Computed values

Q: What does r2SCAN on r2SCAN+rVV10 geometries give for a C atom (in C8H20N2Si; bonded to 3 H and C; C-C 1.53 Å; one of 3 alike) of reacted SiH2(NHtBu)2 (split into C8H21N2Si (on Ru) and H (on Ru)) on clean Ru(0001) (at a coverage of 0.63/nm²) (remark: other products may be lower)?
A: The ground-state Bader charge of C is 0.06 e and the spread of the C 1s initial-state shifts across like atoms (highest minus lowest) is 0.18 eV.